Calculated properties

PBEsol gives NaAlCrF$_{6}$ (Pc) an energy of formation of -2.88 eV/atom.

r2SCAN gives Ca$_{3}$Ni$_{7}$Cu$_{2}$ (R$\bar{3}$m) an energy of formation of -0.12 eV/atom.